DFT results

Q: What does PET-OMat-S (machine-learned potential) give for Fe2CoPtNi8 [Amm2]?
A: The K$_{0}$ is 190 GPa.

Task: estimate the LAK result for HfV [P$\bar{6}$m2].
Answer: magnetic moment 0.68 μB per atom

Task: estimate the r2SCAN result for In$_{2}$GaAlS$_{6}$ [P$\bar{6}$m2] (remark: doubtful).
Answer: m$_{h}$* (harmonic average over directions) 0.498 m_e

Q: What does PBE give for AlSb [F-43m]?
A: The computed energy gap is 1.24 eV.
When AlSb (F-43m) is measured, the band gap is 1.6 eV (zincblende, 0 K).